Computed values

Ti3Mo2Pt (P4/mmm), neutral Ti vacancy (next to 4 Mo, 4 Pt and 6 Ti), 24-atom cell, from the pure elements by DFT (r2SCAN) → defect formation energy 3.5 eV
Na2YTlBr6 (R3) by hybrid DFT (HSE06) → calculated widest gap near the Fermi level 4.938 eV, calculated gap between filled and empty levels 4.938 eV
Sc2InN3 (Pmmn) by DFT (r2SCAN) → energy of formation -1.4 eV/atom
Li2CdTl (F-43m), (110)-oriented surface, 7.1 Å film by DFT (PBEsol) → mean distance to the nearest neighbour 2.866 Å, distance between the film's outermost nuclei 5.098 Å, shortest distance between two atoms 2.843 Å
CaRuGa2 (R-3m), (11-20)-oriented surface, 6.3 Å film by DFT (r2SCAN) → density of states within about 0.2 eV of the Fermi level 0.740 states/eV per atom
Cs2TlH3F6 (C2/m) by DFT (PBEsol) (remark: doubtful) → hole mass (harmonic mean over directions) 4.349 m_e
AgTlS2 (C2/m) by PET-MAD-S 1.6 (machine-learned potential) → shear modulus (Hill average) 13.93 GPa, Young's modulus (Hill average) 39.12 GPa, Poisson's ratio (Hill average) 0.405, longitudinal speed of sound in a polycrystal 3.403 km/s, transverse speed of sound in a polycrystal 1.362 km/s, elastic Debye temperature 167.0 K
ilmenite-type zinc metasilicate (R-3), Si-site W (WSi), 1 in 8 by DFT (r2SCAN) (remark: doubtful: the result may have an error that comes from the set-up or the analysis) → largest spin moment on one atom 1.067 μB